Simulation summary

We ran rev-vdW-DF2 on the surface reaction MoOCl3(ads) + Zn(ads) → MoOCl2(ads) + ZnCl(ads) on Mo(110) (remark: this method missed its lab check; only an estimate, as no saddle converged) and found that its ETS − EIS, with the reactants adsorbed separately as the initial state is 0.72 eV.